Simulation summary

When ZrAlMo4N6 (P-3m1, no. 164) is calculated with SevenNet-0 (machine-learned potential), the lowest optical phonon at the zone centre (negative if imaginary) is -73.10 cm⁻¹. When CuCrS2 (copper chromium disulfide) (R3m, no. 160) (+3% isotropic strain within the (0001) plane) is calculated with PET-OMat-S (machine-learned potential), the energy relative to the unstrained cell is 13.65 meV/atom and the mean in-plane stress, positive in tension is 4.327 GPa. We ran PBEsol on defect chalcopyrite mercury gallium selenide and found that its electron effective mass is 0.10 electron masses. When Ti3SiSe8 (C2/m) is calculated with PBEsol, the density of states within about 0.4 eV of the Fermi level is 0.362 states/eV per atom. When Al2O3 (phase not stated) is measured, the Debye temperature is 923 K (approximate). When theta-alumina (C2/m, no. 12) is calculated with PBEsol, the elastic Debye temperature is 836.2 K. As measured, TiAl (δ) has a formation enthalpy of -73.9 kJ/mol. When TiAl (Pmm2) is calculated with PET-OMat-S (machine-learned potential), the formation energy is -0.25 eV per atom. We ran r2SCAN on LuInAl2As4 (P4/mmm, no. 123) (at the lattice parameters of ScInAl2As4) and found that its mean distance to the nearest neighbour is 2.711 Å and its mean distance from the Lu site to its 6 nearest neighbours is 2.737 Å. We ran PBE0@PBE on GeSi3O8 (Cmmm, no. 65) (+2.4% biaxial strain parallel to (001), zero out-of-plane strain) and found that its calculated smallest direct gap is 6.153 eV.